Crystal & Symmetry & System & Method & Remark & Result \\
\hline
famatinite (Cu$_{3}$SbS$_{4}$) & - & p-type carriers & r2SCAN + spin-orbit coupling & The undoped crystal's own electrons and holes change the coefficient by 10 μV/K or more up to 10²¹ per cm³ at 300 K, up to 10²¹ at 600 K and up to 10²¹ at 900 K, and the second set's often at heavier doping and lower temperature too. Those values hang on the overlap, and on giving electrons and holes the same relaxation time. r2SCAN can close a real gap. HSE06 gives these bands a gap of 0.43 eV & peak thermoelectric power factor per relaxation time at room temperature 9.7 ×10¹⁰ W/(m K² s); peak thermoelectric power factor per relaxation time at 600 K 29 ×10¹⁰ W/(m K² s); peak thermoelectric power factor per relaxation time at 900 K 42 ×10¹⁰ W/(m K² s) \\
YPdAs & Pnma & electrons & HSE06 + spin-orbit coupling & - & maximum power factor per unit relaxation time (PF/τ) for Seebeck magnitudes ≥ 100 μV/K at room temperature 8.5 ×10¹⁰ W/(m K² s) \\
Sr$_{2}$Sb$_{2}$O$_{2}$S$_{3}$ & C2/m & negative charge carriers (e⁻) & r2SCAN + spin-orbit coupling & - & peak thermoelectric power factor per relaxation time at room temperature 12 ×10¹⁰ W/(m K² s); peak thermoelectric power factor per relaxation time at 600 K 28 ×10¹⁰ W/(m K² s); peak thermoelectric power factor per relaxation time at 900 K 42 ×10¹⁰ W/(m K² s) \\
Sr$_{2}$V$_{2}$O$_{7}$ & C2/m & negative charge carriers (e⁻) & HSE06 + spin-orbit coupling & - & peak thermoelectric power factor per relaxation time at room temperature 13 ×10¹⁰ W/(m K² s); peak thermoelectric power factor per relaxation time at 600 K 18 ×10¹⁰ W/(m K² s); peak thermoelectric power factor per relaxation time at 900 K 16 ×10¹⁰ W/(m K² s) \\
ordered MgTe$_{0.75}$S$_{0.25}$ & Pmn2$_{1}$ & p-type carriers & r2SCAN + spin-orbit coupling & - & peak thermoelectric power factor per relaxation time at room temperature 8.0 ×10¹⁰ W/(m K² s); peak thermoelectric power factor per relaxation time at 600 K 18 ×10¹⁰ W/(m K² s); peak thermoelectric power factor per relaxation time at 900 K 22 ×10¹⁰ W/(m K² s) \\
La$_{2}$MoO$_{6}$ & I-42m & negative charge carriers (e⁻) & HSE06 + spin-orbit coupling & - & peak thermoelectric power factor per relaxation time at room temperature 19 ×10¹⁰ W/(m K² s); peak thermoelectric power factor per relaxation time at 600 K 25 ×10¹⁰ W/(m K² s); peak thermoelectric power factor per relaxation time at 900 K 25 ×10¹⁰ W/(m K² s) \\
AgZnInSe$_{3}$ & Cm & p-type carriers & r2SCAN + spin-orbit coupling & The undoped crystal's own electrons and holes change the coefficient by 10 μV/K or more up to 10¹⁹ per cm³ at 600 K and up to 10¹⁹ at 900 K, and the second set's often at heavier doping and lower temperature too. Those values, of which some even have their sign reversed, hang on the gap, and on giving electrons and holes the same relaxation time. r2SCAN usually makes a gap too narrow. HSE06 gives these bands a gap of 0.93 eV & peak thermoelectric power factor per relaxation time at room temperature 13 ×10¹⁰ W/(m K² s); peak thermoelectric power factor per relaxation time at 600 K 23 ×10¹⁰ W/(m K² s); peak thermoelectric power factor per relaxation time at 900 K 32 ×10¹⁰ W/(m K² s) \\
ordered Mg$_{0.5}$Cd$_{0.5}$Te & P-4m2 & p-type carriers & r2SCAN + spin-orbit coupling & - & peak thermoelectric power factor per relaxation time at room temperature 7.2 ×10¹⁰ W/(m K² s); peak thermoelectric power factor per relaxation time at 600 K 21 ×10¹⁰ W/(m K² s); peak thermoelectric power factor per relaxation time at 900 K 40 ×10¹⁰ W/(m K² s) \\